Crystal	Space group	Case	Method	Remark	Energy of substitution [eV]
Mg4P2Se	P4/mmm	Sb substituting for Mg (next to 2 P and 2 Se), 1 in 16	PET-MAD-S 1.6 (machine-learned potential)	-	1.19
KNaTaNbO$_6$	Pmmm	Sn$_\text{Nb}$ center, on 1 of 4 sublattice sites	PET-OMat-S+D3(BJ) (machine-learned potential)	-	4.47
In$_4$PAs$_2$Sb	P3m1	Ge$_\text{P}$ center, on 1 of 4 sublattice sites	PBE	doubtful: it includes the strain energy of another functional's geometry	0.80
WNbS2Se2	P3m1	P substituting for Se (next to 3 Nb), 1 in 8	LDA	doubtful: it includes the strain energy of another functional's geometry	1.55
LiPd2Sn	Fm-3m	Fe substituting for Pd, 1 in 16	PBEsol	-	1.65
PtHgIn	P3m1	Ge$_\text{In}$ center (site 3 of 3), on 1 of 12 sublattice sites	r2SCAN	doubtful: it includes the strain energy of another functional's geometry	0.58
LaYAl$_2$O$_6$	R32	Cd$_\text{Al}$ center, on 1 of 8 sublattice sites	r2SCAN	doubtful	8.50
TiPBr	P3m1	Si$_\text{P}$ center, on 1 of 9 sublattice sites	SevenNet-l3i5 (machine-learned potential)	doubtful: it includes the strain energy of another functional's geometry	1.46
trigonal Te	P3$_1$21	I$_\text{Te}$ center, on 1 of 27 sublattice sites	PBE	doubtful: it includes the strain energy of another functional's geometry	0.19
SiC	P3m1	B$_\text{C}$ center (site 4 of 5), on 1 of 20 sublattice sites	PBE	doubtful: it includes the strain energy of another functional's geometry	2.07
Hf$_3$ZrN$_4$	P4/mmm	Ta$_\text{Zr}$ center, on 1 of 4 sublattice sites	r2SCAN	-	1.89
La2FeCoSi2	P-4m2	Pt substituting for Co, 1 in 4	PBE	-	-0.93
Ba2ZnGe2O7	P-421m	Al substituting for Ge, 1 in 4	PBEsol	-	-0.63
InGaN$_2$	P$\bar{4}$m2	Co$_\text{Ga}$ center, (001)-oriented, in-plane biaxial strain of -2%, 1 of 8 sites doped	PET-OMat-S (machine-learned potential)	-	2.83
YSc$_5$N$_6$	P2/m	Al$_\text{Sc}$ center (site 1 of 3), on 1 of 10 sublattice sites	LDA	doubtful: it includes the strain energy of another functional's geometry	2.37
vacancy-ordered double perovskite Cs2SnCl6	Fm-3m	Sr substituting for Cs, 1 in 8	PBE	-	-0.66